Computed values

- 3C-SiC (F-43m), Ga on C's site, charge +1, 2 unpaired electrons: GGA-PBEsol (remark: rough, as its electronic state depends on the k-points) distance from Ga to Si (the 4 nearest Si) 2.21 Å